Calculated properties

Calculations on Ti$_3$AuSb$_5$ (P$\bar{1}$, triclinic) with r2SCAN+rVV10 yield an E$_f$ of -0.4 eV per atom.

Calculations on SrAl$_3$Ge$_2$ (P$\bar{3}$m1, trigonal) with DFT (r2SCAN) yield an E$_f$ of -0.2 eV per atom.

Calculations on Ni$_3$Ga$_2$Sb$_4$ (P2$_1$/c, monoclinic) with r2SCAN+rVV10 yield an E$_f$ of -0.2 eV per atom.

With optB86b-vdW, we obtain for K$_{13}$Cu$_{15}$Te$_{14}$ (P3, trigonal) an E$_f$ of -0.5 eV per atom.

With r2SCAN+rVV10, we obtain for BiIrO$_3$ (R$\bar{3}$, rhombohedral) an E$_f$ of -0.9 eV per atom.

Calculations on CaIr$_3$ (P$\bar{3}$m1, trigonal) with DFT (r2SCAN) yield an E$_f$ of -0.3 eV per atom.

With r2SCAN+rVV10, we obtain for ScGeSeF5 (Imma) an E$_f$ of -2.9 eV per atom.

Calculations on Sr$_2$LaTaO$_6$ (P2$_1$/c, monoclinic) with DFT (r2SCAN) yield an E$_f$ of -3.4 eV per atom.

Calculations on MgMo$_2$N$_4$ (Pmma, orthorhombic) with DFT (r2SCAN) yield an E$_f$ of -0.5 eV per atom.

Calculations on Ba$_8$V$_7$O$_{22}$ (C2/m, monoclinic) with r2SCAN+U yield an E$_f$ of -3.0 eV per atom.

Calculations on La$_3$Mn$_2$N$_6$ (I4/mmm, tetragonal) with DFT (r2SCAN) yield an E$_f$ of -1.1 eV per atom.

Calculations on Co$_3$Ge (Fm$\bar{3}$m, cubic) with DFT (r2SCAN) yield an E$_f$ of 0.0 eV per atom.

With DFT (r2SCAN), we obtain for Sc3MoN5 (P63/mmc) an E$_f$ of -1.4 eV per atom.

Calculations on Au$_2$O$_3$Se$_3$S (P2$_1$, monoclinic) with r2SCAN+rVV10 yield an E$_f$ of -0.5 eV per atom.

Calculations on Hf$_2$O$_3$Se (Pnma, orthorhombic) with r2SCAN+rVV10 yield an E$_f$ of -3.2 eV per atom.

Calculations on ScInS$_2$ (R$\bar{3}$m, rhombohedral) with optB86b-vdW yield an E$_f$ of -1.4 eV per atom.

Calculations on W$_3$RhP$_2$ (I$\bar{4}$m2, tetragonal) with r2SCAN+rVV10 yield an E$_f$ of -0.4 eV per atom.

Calculations on SrGaS$_3$ (P2$_1$/c, monoclinic) with DFT (r2SCAN) yield an E$_f$ of -1.4 eV per atom.

With DFT (r2SCAN), we obtain for RuIrSn$_6$ (Cmce, orthorhombic) (nonmagnetic calculation) an E$_f$ of -0.1 eV per atom.

With DFT (r2SCAN), we obtain for CrGe$_3$ (Cmmm, orthorhombic) an E$_f$ of 0.0 eV per atom.

With DFT (r2SCAN), we obtain for Sr$_2$CoSe$_4$ (P2$_1$/c, monoclinic) an E$_f$ of -1.4 eV per atom.

With DFT (r2SCAN), we obtain for MoNi$_4$P (Pm, monoclinic) an E$_f$ of -0.3 eV per atom.

Calculations on LiLa$_2$Mg$_2$Ge$_3$ (C2/m, monoclinic) (nonmagnetic calculation) with DFT (r2SCAN) yield an E$_f$ of -0.7 eV per atom.

With r2SCAN+rVV10, we obtain for Zn$_3$HfS$_5$ (P$\bar{6}$m2, hexagonal) an E$_f$ of -1.0 eV per atom.